With GFN1-xTB (tight binding), we obtain for neutral W_i in WTi2SnS8 (space group C2/m, No. 12) (36-atom cell) a density of states within about 0.4 eV of the Fermi level of 0.713 states/eV per atom.

With vdW-DF-cx, we obtain for neutral C_N in Nb6C3N (space group R3, No. 146) (40-atom cell) a density of states within about 0.4 eV of the Fermi level of 0.449 states/eV per atom.

With DFT-r2SCAN, we obtain for Ru_Co (site 3 of 4) in Rh3Co4 (space group R3m, No. 160) (25% Ru) a density of states within about 0.4 eV of the Fermi level of 1.155 states/eV per atom, a spin polarisation near the Fermi level of -23.15 % and a largest spin moment on one atom of 2.187 μB.

With WC, we obtain for CaYSn2 (space group P4/mmm) a density of states within about 0.4 eV of the Fermi level of 0.603 states/eV per atom.

Calculations on Ti4NbAl11 (space group P4mm, No. 99) with DFT-HSE06 yield a density of states within about 0.4 eV of the Fermi level of 0.312 states/eV per atom.

Calculations on PdAl2 (space group Fm-3m, No. 225) with MS-PBEl (remark: doubtful) yield a density of states within about 0.4 eV of the Fermi level of 0.337 states/eV per atom.

Calculations on Nb_Hf in HfTi4Al2C3 (space group R3m, No. 160) (1 in 4) with DFT-r2SCAN yield a density of states within about 0.4 eV of the Fermi level of 0.323 states/eV per atom.

With DFT (LDA), we obtain for a neutral Ag vacancy (site 3 of 3) in Ca2Ag4ZnGa3 (space group P-4m2) (30-atom cell) a density of states within about 0.4 eV of the Fermi level of 0.472 states/eV per atom.